Simulation summary

r²SCAN+rVV10 gives the reaction HfCl4 → HfCl3* + Cl* (dissociative adsorption) on clean Rh(111) (0.99 nm² cell) (remark: r2SCAN+rVV10's magnetism here may be an artefact) a R(Hf-Cl) in the transition-state geometry, bond broken of 3.09 angstrom and a lower bound on the TS imaginary frequency of 34 1/cm.